α-BeO, lanthanum on the beryllium site (La_Be), charge +1, no free-carrier scattering, averaged over directions
functional: r2SCAN + T-matrix and Boltzmann transport
remark: this method missed its lab check on dopants that give free carriers; the defect's scattering is probably a little low
threshold defect concentration (lowering the lattice thermal conductivity at 300 K by 10%): 2.8e+18 cm⁻³
threshold defect concentration (lowering the lattice thermal conductivity at 300 K by 50%): 4e+19 cm⁻³

bixbyite In2O3, silicon on the oxygen site (Si_O), charge +4, Si relaxed off the site, like an interstitial beside a vacancy, no free-carrier scattering
functional: HSE06 (partly with r2SCAN force constants) + T-matrix and Boltzmann transport
remark: the same calculation in r2SCAN missed its lab check on dopants that give free carriers; the defect's scattering is probably a little low
threshold defect concentration (lowering the lattice thermal conductivity at 300 K by 10%): 5.8e+18 cm⁻³
threshold defect concentration (lowering the lattice thermal conductivity at 300 K by 50%): 1e+20 cm⁻³

cubic BAs, sulfur on the arsenic site (S_As), neutral, 1 unpaired electron
functional: r2SCAN + T-matrix and Boltzmann transport
remark: this method missed its lab check; leaves out scattering by the defect's spin or reorientation
threshold defect concentration (lowering the lattice thermal conductivity at 300 K by 10%): 7.5e+17 cm⁻³
threshold defect concentration (lowering the lattice thermal conductivity at 300 K by 50%): 7.5e+18 cm⁻³